formula & symmetry & system & theory & remark & ionization potential [eV] \\
\hline
Ga$_{4}$AlAs$_{5}$ & Imm2 & (100)-oriented surface, 4.0 Å film & HSE06@PBE & - & 5.73 \\
GeSi5 & P21/m & (010) surface, 5.8 Å film, hydrogen-capped & HSE & - & 5.18 \\
Pb3SeTe2 & Pmmn & (010) surface, 9.5 Å film & rSCAN & - & 4.72 \\
BaMgY$_{2}$O$_{5}$ & Immm & (100)-oriented surface, 7.5 Å film & HSE & - & 4.89 \\
Y$_{2}$Cu$_{2}$O$_{5}$ & C2/m & (010)-oriented surface, 3.9 Å film & MS-B86bl & - & 4.36 \\
CdZn2Se3 & P31m & (10-10) surface, 18.4 Å film & GGA-PBEsol & - & 5.58 \\
CdZn$_{3}$S$_{2}$Se$_{2}$ & Cm & (010)-oriented surface, 5.9 Å film & r2SCAN+D4 & - & 6.03 \\
LiO & Pnma & (001)-oriented surface, 9.2 Å film & HISS & - & 5.67 \\
SrNiF$_{6}$ & R$\bar{3}$m & (11$\bar{2}$0)-oriented surface, 7.1 Å film & r2SCAN-L & - & 8.93 \\
Mo$_{2}$SSe$_{3}$ & Pmc2$_{1}$ & isolated sheet, 1 layer & HISS & doubtful & 6.19 \\
MnTiF$_{6}$ & Fm$\bar{3}$m & (001)-oriented surface, 15.8 Å film & r²SCAN & - & 6.82 \\
BaNbRhO$_{6}$ & P312 & (11$\bar{2}$0)-oriented surface, 7.9 Å film & r²SCAN & - & 5.91 \\
Mg$_{2}$Ga$_{2}$S$_{2}$Se$_{3}$ & - & isolated sheet & LDA & - & 5.12 \\
LiLuF$_{4}$ & I4$_{1}$/a & (001)-oriented surface, 10.5 Å film & GGA-PBEsol & - & 8.63 \\
LiCdPSe$_{4}$ & I$\bar{4}$ & (100)-oriented surface, 9.3 Å film & LDA & - & 5.90 \\
LiCNS & Pnma & (010)-oriented surface, 7.3 Å film & r²SCAN & doubtful: the cells may differ in a second way, such as a distortion that only some of them made, so their differences needn't come from the stated change & 6.62 \\
GaAlS3 & - & neutral Ga-on-Al antisite in a sheet, 20-atom cell & mTASK & - & 7.14 \\
Cd3HgSeTe3 & Cm & (010) surface, 4.5 Å film & GGA-PBEsol & - & 5.37 \\
Pb$_{2}$Sn$_{2}$SeTe$_{3}$ & C2/m & (100)-oriented surface, 21.8 Å film & r²SCAN & - & 4.74 \\
Al$_{5}$P$_{4}$As & Cm & (010)-oriented surface, 7.8 Å film & r2SCAN+D4 & - & 5.94 \\
(110)-oriented monoclinic ordered Rb₀.₂K₀.₈F surface & C2/m & film thickness 10.8 Å & MS0 & - & 5.47 \\
Na$_{5}$InS$_{4}$ & P2$_{1}$/m & (100)-oriented surface, 13.4 Å film & r2SCAN+D3(BJ) & - & 4.34 \\
BiTeS & C2/m & (001) surface, 5.6 Å film & GGA-PBEsol & - & 4.37 \\
Pb$_{4}$Se$_{3}$Te & Imm2 & (100)-oriented surface, 9.3 Å film & HSE & - & 4.50 \\